First-principles data

half-Heusler SnPtTh; PBEsol (remark: doubtful); direction-averaged optical dielectric constant: 25.56; directionally averaged long-wavelength refractive index: 5.056
indium gallium antimonide InGaSb$_{2}$ in P3m1, trigonal, -1% uniaxial strain parallel to [11$\bar{2}$0]; PBEsol; volume: 31.4 A^3/atom
cesium potassium fluoride CsKF$_{2}$ in P4/mmm, tetragonal; PBE; volume: 24.9 A^3/atom
Cd$_{3}$S$_{2}$Se in Imm2, orthorhombic; r²SCAN+D3(BJ); E$_{form}$: -0.81 eV atom⁻¹
tin silicide Sn$_{11}$Si in Cm, monoclinic; PBE; volume: 35.3 A^3/atom
α-IrNa$_{2}$O$_{3}$, +2.4% uniaxial strain parallel to [010]; HSEsol; largest atomic spin magnetic moment: 0.461 μ_B [measured: unstrained IrNa2O3 (C2/m): ordered moment 0.22 μB (for Ir, zigzag order, neutron diffraction)]
In3AlN4 in Pm, -1.5% biaxial strain in the (100) plane; PBE+D3; electron effective mass: 0.09 m_e
CaAl2HfO6 in Imm2, at 4 GPa; PBE; longest Ca–neighbour distance in the first coordination sphere: 2.382 Å; volume change: -2.254 %